The Be_Ti defect in titanium disilicide (TiSi2) (Cmcm, orthorhombic) was studied in r2SCAN meta-GGA, where its Be Bader charge equals 1.51 e, its local magnetic moment on Be equals 0 μ_B, its defect relaxation volume equals 0.5 Å^3, its shortest beryllium-silicon distance equals 2.20 Å and its shortest beryllium-titanium distance equals 2.74 Å. Vacancy-assisted Be migration in molybdenum monocarbide (MoC) (P-6m2, hexagonal) (replacing molybdenum, with a molybdenum-site vacancy as its partner) was studied in r2SCAN meta-GGA, where its Bader atomic charge of beryllium in the transition-state configuration equals 1.64 e, its Be magnetic moment at the saddle point equals 0 μ_B, its defect relaxation volume in the saddle-point configuration equals -1.4 Å^3, its d_min(Be-C) at the TS equals 1.94 Å and its d_min(Be-Mo) at the TS equals 2.50 Å. Vacancy-assisted Be migration in molybdenum mononitride (MoN) (Pnma, orthorhombic) (substituting for Mo, with an Mo vacancy partner, cell setting b < c < a) was studied in r2SCAN meta-GGA (remark: a structure wasn't relaxed in its final electronic state), where its net atomic charge of Be from Bader analysis, lowest-energy state equals 1.73 e, its magnetic moment of Be in the lowest-energy state equals 0 μ_B, its ΔV_rel (ground state) equals -7.9 Å^3 and its d_min(Be-N) in the lowest-energy configuration equals 1.65 Å. Within r2SCAN meta-GGA, the Be_Zr defect in zirconium boride (ZrB2) (P6/mmm, hexagonal) is found to have a Be Bader charge of 1.66 e, a local magnetic moment on Be of 0 μ_B, a defect relaxation volume of -4.1 Å^3 and a shortest beryllium-boron distance of 2.07 Å. Within r2SCAN meta-GGA, vacancy-assisted Be migration in tungsten monocarbide (WC) (P-6m2, hexagonal) (replacing carbon, with a carbon-site vacancy as its partner) is found to have a net atomic charge of Be from Bader analysis, lowest-energy state of 1.36 e, a magnetic moment of Be in the lowest-energy state of 0 μ_B, a ΔV_rel (ground state) of 2.8 Å^3, a d_min(Be-W) in the lowest-energy configuration of 2.23 Å and a d_min(Be-C) in the lowest-energy configuration of 2.83 Å. Within r2SCAN meta-GGA, a S_N-Be_B pair in cubic boron nitride (charge 0, atom: Be with 3 N at 1.61 Å and 1 S at 1.85 Å, part of the defect) is found to have a ground-state q_Bader(Be) of 1.64 e. The Be_Al defect in Ni2Al3 (P-3m1, trigonal) (energetically preferred site among the inequivalent ones) was studied in r2SCAN meta-GGA, where its Be Bader charge equals 1.45 e, its local magnetic moment on Be equals 0 μ_B, its defect relaxation volume equals -5.4 Å^3, its shortest beryllium-nickel distance equals 2.36 Å and its shortest beryllium-aluminum distance equals 2.84 Å.